Calculated properties

crystal	symmetry	system	theory	remark	result	experiment
tetragonal TiNbRu₂	#123	-	PET-OMat-S (machine-learned potential)	without LO-TO splitting	highest zone-center phonon frequency 290 cm-1	-
ReMoS₄	-	two-dimensional crystal	DFT (PBE)	-	mean distance to the nearest neighbour 2.386 Å; height between the outermost atoms 3.226 Å; lattice constant a 3.110 Å; lattice constant b 11.41 Å; mean distance from the Re site to its 6 nearest neighbours 2.404 Å	-
tetragonal Cs₂RbTaS₈	#121	-	MACE-MPA-0 (machine-learned potential)	-	volume 30.6 Å³/atom	-
tetragonal RuPdGe	#129	-	DFT (PBEsol)	doubtful	net magnetic moment 0.10 μB/atom	-
orthorhombic HfTiN	#31	-	RPBE	doubtful: it includes the strain energy of another functional's geometry	formation energy -1.11 eV/atom	-
trigonal ordered ZnSe₀.₅Te₀.₅	#156	[11̄00]–[0001] shear strain: +1.5%	WC	-	calculated smallest direct gap 0.434 eV	unstrained ZnSe0.5Te0.5 (alloy, F-43m): band gap 2.3 eV
orthorhombic WPO₅	#62	+2% uniaxial deformation along [010]	DFT (PBEsol)	-	energy relative to the unstrained cell 2.530 meV/atom; uniaxial stress, positive in tension 3.080 GPa	-
CdZnS2	Pmn21	-	DFT (PBE)	without LO-TO splitting	highest zone-center phonon frequency 306 cm-1	-
rhombohedral ordered ZnSn₀.₅Ge₀.₅O₃	#146	-	DFT (PBE)	doubtful	mean electronic relative permittivity 5.024	-
trigonal ordered PtS₀.₂SeTe₀.₈	#156	-	optB86b-vdW	doubtful: the average over energy may be far from the value at the Fermi level itself, and can even change the other way	density of states within about 0.4 eV of the Fermi level 0.330 states/eV per atom	-
V2MoNiSi2	R3m	-	PET-OMat-S (machine-learned potential)	-	formation energy -0.11 eV/atom	-
tetragonal BaPbZr₂O₆	#123	under biaxial strain of +1% in the (001) plane	DFT (PBE)	-	strain normal to the (001) plane -0.553 %	-
beta-H₂CdO₂	-	-	hybrid DFT (HSE06)	-	calculated smallest direct gap 3.746 eV	-
orthorhombic FeCo₂Pt	#47	-	DFT (r2SCAN)	-	density of states within about 0.2 eV of the Fermi level 0.821 states/eV per atom; mean Fermi velocity 3.342 10⁵ m/s; spin polarisation near the Fermi level -66.67 %; largest spin moment on one atom 2.907 μB	-
hexagonal NbB₂	-	under biaxial strain of +2.4% in the (0001) plane	PET-OMAD-S (machine-learned potential)	without LO-TO splitting	highest zone-center phonon frequency 701 cm-1	-
FePdSb6	C2/m	-	DFT (PBE)	-	lattice constant a 13.13 Å; lattice constant b 9.274 Å; lattice constant c 9.313 Å; β of the conventional cell 134.8 °	-
AgAlSSe	Cc	-	PBEsol0	-	calculated band gap 3.23 eV	-
η-Cu2In	P63/mmc	-	DFT (r2SCAN)	-	volume 14.9 Å³/atom	-
rhombohedral CrMoC₂	#166	under biaxial strain of -1% in the (0001) plane	DFT-LDA	-	density of states within about 0.2 eV of the Fermi level 0.544 states/eV per atom; mean Fermi velocity 3.551 10⁵ m/s; spin polarisation near the Fermi level 35.54 %; largest spin moment on one atom 1.898 μB	-
Pt2Ni2GeSi3	P4mm	-2% biaxial strain in the (001) plane	DFT (PBE)	-	volume 13.5 Å³/atom	-
trigonal ordered Mg₀.₅Cd₀.₂₅Zn₀.₂₅Te	#156	-	DFT (PBEsol)	-	volume 32.2 Å³/atom	-
trigonal Ga₂AlN₃	#156	17% unlike-species pairs, P3m1 ordering	DFT (PBE)	-	lattice constant a 3.188 Å; lattice constant c 15.52 Å; density 5.067 g/cm³; mean distance to the nearest neighbour 1.936 Å	-
monoclinic ordered Ba₀.₅Sr₀.₅TiO₃	#6	external pressure of 1.5 GPa	DFT (PBEsol)	-	volume 12.2 Å³/atom	-
trigonal CaCd₂P₂	#164	-	DFT (PBEsol)	doubtful	mean electronic relative permittivity 12.15; long-wavelength refractive index (mean over directions) 3.486	-